Simulation summary

Within r2SCAN meta-GGA, Br on C's site in 3C-SiC in F-43m (charge +1) is found to have a shortest Br–Si distance around Br (×4) of 2.37 Å and a Br–Si stretching force constant for the 4 nearest Si neighbors of 4.0 eV/Å².